Computed values

Compound	Symmetry	Functional	Atomic volume [A^3/atom]
Sc2O6S	I222	PBE0	11.4